We ran r²SCAN on CaNi2AlGa (space group I-4m2) and found that its formation enthalpy is -0.40 eV per atom.
When Ti<sub>2</sub>Al<sub>2</sub>WRu<sub>3</sub> (space group P4mm) is calculated with rMS-RPBEl, the formation enthalpy is -0.53 eV per atom.
When SnSi<sub>3</sub>Te<sub>8</sub> (space group C2) is calculated with MACE-MPA-0 (machine-learned potential), the formation enthalpy is -0.07 eV per atom.
We ran r²SCAN on SrPtS2O (space group Cmcm) and found that its formation enthalpy is -1.18 eV per atom.
When Hg<sub>8</sub>S<sub>6</sub>TeSe (space group Pm) is calculated with r²SCAN (remark: doubtful: two programs disagree under PBEsol), the formation enthalpy is -0.18 eV per atom.
When BeAu<sub>2</sub>GeSe<sub>4</sub> (space group Ama2) is calculated with r²SCAN-L (remark: doubtful: it includes the strain energy of another functional's geometry), the formation enthalpy is -0.14 eV per atom.
We ran MACE-MPA-0 (machine-learned potential) on CsAuTe (space group Cmcm) and found that its formation enthalpy is -0.72 eV per atom.
We ran AM05 on Ca4Hf3O10 (space group I4/mmm) (remark: doubtful: it includes the strain energy of another functional's geometry) and found that its formation enthalpy is -3.29 eV per atom.
We ran r²SCAN on Cs<sub>2</sub>Cu<sub>2</sub>ZrTe<sub>4</sub> (space group C222) and found that its formation enthalpy is -0.92 eV per atom.
When LaMoO<sub>4</sub> (space group I4<sub>1</sub>/amd) is calculated with HSE (remark: doubtful: it includes the strain energy of another functional's geometry), the formation enthalpy is -2.67 eV per atom.
When Hf<sub>2</sub>Ti<sub>4</sub>NiSb (space group Pm) is calculated with HSE, the formation enthalpy is -0.18 eV per atom.
When LiS (space group Fm-3m) is calculated with GGA-PBEsol, the formation enthalpy is -0.55 eV per atom.
We ran vdW-DF3-opt2 on Cd<sub>3</sub>HgS<sub>2</sub>Se<sub>2</sub> (space group R3m) (remark: doubtful: it includes the strain energy of another functional's geometry) and found that its formation enthalpy is -0.49 eV per atom.
We ran SevenNet-l3i5 (machine-learned potential) on Co<sub>4</sub>Cu<sub>3</sub> (space group R-3m) and found that its formation enthalpy is 0.03 eV per atom.
When Ba<sub>2</sub>CaSe<sub>3</sub> (space group P-3m1) is calculated with GGA-PBEsol, the formation enthalpy is -2.03 eV per atom.
When Mo3Ir (space group Pm-3n) is calculated with RPA@r²SCAN, the formation enthalpy is -0.11 eV per atom.
We ran PET-OMAD-S+D3(BJ) (machine-learned potential) on SrTl2P2 (space group P63/mmc) and found that its formation enthalpy is -0.37 eV per atom.
We ran GAM on BaSrCl<sub>4</sub> (space group P4/mmm) and found that its formation enthalpy is -2.47 eV per atom.
We ran AM05 on BaHSeBr (space group P6<sub>3</sub>mc) and found that its formation enthalpy is -1.46 eV per atom.
We ran r²SCAN on U<sub>2</sub>Cu<sub>4</sub>Bi<sub>5</sub> (space group I4/mmm) (remark: not the ground state) and found that its formation enthalpy is -0.01 eV per atom.
When Fe<sub>2</sub>ZrSn<sub>2</sub> (space group I4/mmm) is calculated with AM05 (remark: doubtful: it includes the strain energy of another functional's geometry), the formation enthalpy is 0.03 eV per atom.
When BaZnGa2Ge (space group F222) (F222 order) is calculated with PET-OMat-S (machine-learned potential), the formation enthalpy is -0.37 eV per atom.
When NbMoCo10 (space group R-3) is calculated with r²SCAN-L (remark: doubtful: it includes the strain energy of another functional's geometry), the formation enthalpy is 0.09 eV per atom.
We ran GGA-PBEsol on TiMn<sub>4</sub>In (space group F-43m) and found that its formation enthalpy is -0.09 eV per atom.
When FeHfF<sub>6</sub> (space group R-3) is calculated with vdW-DF-cx (remark: doubtful: it includes the strain energy of another functional's geometry), the formation enthalpy is -3.14 eV per atom.
When SrGeF (space group R-3m) is calculated with PET-MAD-S 1.6 (machine-learned potential), the formation enthalpy is -2.39 eV per atom.
We ran r²SCAN on MgVN2 (space group R-3m) (spins ferromagnetic) (remark: doubtful) and found that its formation enthalpy is -1.17 eV per atom.
When YCo<sub>2</sub>Mg<sub>3</sub> (space group P6/mmm) is calculated with r²SCAN, the formation enthalpy is 0.19 eV per atom.
We ran r²SCAN on Ru2RhNiAl4 (space group P4mm) and found that its formation enthalpy is -0.84 eV per atom.
When BeHg<sub>5</sub>S<sub>4</sub>Te<sub>2</sub> (space group P3m1) is calculated with GGA-PBEsol, the formation enthalpy is -0.23 eV per atom.
When NbNi<sub>7</sub> (space group P-6m2) is calculated with RPA@r²SCAN (remark: doubtful: it includes the strain energy of another functional's geometry), the formation enthalpy is -0.07 eV per atom.
When UPt<sub>2</sub>In (space group Fm-3m) is calculated with MACE-MPA-0 (machine-learned potential) (remark: not the ground state), the formation enthalpy is -0.58 eV per atom.